First-principles data

1. MoNi₃ (P6₃/mmc, No. 194): vdW-DF-C09 DOS within ~0.4 eV of EF 1.070 states/eV per atom